Simulation summary

Task: estimate the DFT-r2SCAN result for Sr₄MgPdSi₂ (space group I4/mcm, #140).
Answer: excess of the states just below the Fermi level over those just above -57 % and density of states on the side that has fewer 0.09 per eV per atom

Q: What does DFT-r2SCAN give for Ni3Sn (space group P63/mmc)?
A: The excess of the states just below the Fermi level over those just above is 21 % and the density of states on the side that has fewer is 0.52 per eV per atom.